Calculations on TiPdIn (space group Cmcm) with AM05 (remark: doubtful: it includes the strain energy of another functional's geometry) yield a heat of formation of -0.44 eV per atom.
With PET-OMat-S (machine-learned potential), we obtain for ordered Mg0.4Hg0.4Zn0.2Se (space group R3m) a heat of formation of -0.70 eV per atom.
Calculations on ordered ZrTa0.5Nb0.5O4F (space group P2) with DFT-PBEsol yield a heat of formation of -3.16 eV per atom.
With DFT (LDA), we obtain for ordered In0.4Ga0.4Al0.2N (space group R3m) a heat of formation of -0.66 eV per atom.